DD-r2SCANH with spin-orbit coupling run on Ga3LaCaOS6 [P2_1] finished: excess of the least direct gap over the band gap by DD-r2SCANH = 0.00 eV
G₀W₀@r2SCAN run on Ta2O9Te2 [P2_1/c] finished: calculated least direct gap by G0W0, before the exciton = 5.21 eV
DFT-r2SCAN run on D03 Fe3Ge finished: formation energy = -0.01 eV/atom
r2SCAN+rVV10 run on GaCd2CuSe2S2 [Cm] finished: formation energy = -0.60 eV/atom
HSE06, on the structure from r2SCAN+rVV10 run on beta-K2SO4-type dibarium silicate finished: electronic permittivity in HSE06 = 3.26
G₀W₀@r2SCAN (with r2SCAN's spin-orbit coupling added) run on chalcopyrite BeGeAs2 finished: calculated least direct gap by G0W0 with spin-orbit coupling = 1.80 eV, calculated excess of the least direct gap over the band gap by G0W0 with spin-orbit coupling = 0.37 eV
r2SCAN+rVV10 run on (010)-oriented Bi2Pb2Mg surface [Cmc2_1] finished: work function = 4.01 eV
DFT-r2SCAN run on Ni2PuGe2 [P4/nmm] finished: shear modulus = 54 GPa, Young's modulus = 141 GPa
DFT-r2SCAN run on (100)-oriented niobia surface [C2] (remark: perhaps lowered by a distortion) finished: surface energy = 0.42 J/m2
DFT-r2SCAN run on ilmenite-type LiNbO3 [R-3] finished: lattice thermal conductivity along a at 300 K by the Boltzmann equation in r2SCAN = 3.21 W/(m K), lattice thermal conductivity along b at 300 K by the Boltzmann equation in r2SCAN = 3.21 W/(m K), lattice thermal conductivity along c at 300 K by the Boltzmann equation in r2SCAN = 2.36 W/(m K), free path beyond which half of the heat is carried at 300 K by the Boltzmann equation in r2SCAN = 8.7 nm, mean lattice thermal conductivity with one isotope of each element at 300 K by the Boltzmann equation in r2SCAN = 2.93 W/(m K), share of the heat-carrying phonons' scattering that is by four-phonon collisions in r2SCAN at 300 K = 15.4 % [expt.: LiNbO3 (R3c): thermal conductivity = 4.5 W/(m K) (single crystal, in the basal plane, 300 K), thermal conductivity = 4.4 W/(m K) (single crystal, along c, 300 K)]
HSE06 with spin-orbit coupling run on GeSbTe [C2/m] finished: inversion energy by HSE06 (negative if inverted) = 0.04 eV, band gap by HSE06 with spin-orbit coupling = 0.00 eV, topological band gap by HSE06 = 0.00 eV
r2SCAN with independent particles and HSE06's gap, where absorption reaches 1 per μm run on cubic scandium(III) oxide, gap: HSE06, wavelength: 589, thickness: 500 (remark: 0.56 eV above the gap) finished: photon energy at which absorption reaches 1 per μm = 6.26 eV
r2SCAN+U run on FeLiGe2O6 [C2/c] finished: formation energy = -1.94 eV/atom
DFT-r2SCAN run on Ta2MoOs [Fm-3m] finished: spin polarisation of the current, negative for the minority spin = 0.00 %, lowest plasma frequency of any direction = 4.27 eV, highest plasma frequency of any direction = 4.27 eV, resistivity times mean free path = 19.4 10⁻¹⁶ Ω m², resistivity times mean free path, along the best axis = 19.4 10⁻¹⁶ Ω m², resistivity times mean free path, along the worst axis = 19.4 10⁻¹⁶ Ω m²
r2SCAN+rVV10 run on LiSbTe2 [R-3m], (0001) surface (remark: may be polar) finished: surface energy = 0.62 J/m2
DFT-r2SCAN run on Fe8Ga2Si [C2/m], (40-3) surface finished: work function = 4.57 eV